DFT results

When ordered GeSe0.75Te0.25 (Pm, #6) (-3% biaxial strain in the (001) plane, other dimensions held) is calculated with r2SCAN+rVV10, the mean nearest-neighbour distance is 2.564 Å and the shortest Ge nearest-neighbour distance is 2.537 Å.